First-principles data

Q: What does DFT (LDA) give for the (11-20) surface of Cd2STe (P3m1) (4.3 Å film)?
A: The calculated minimum direct band gap is 2.248 eV.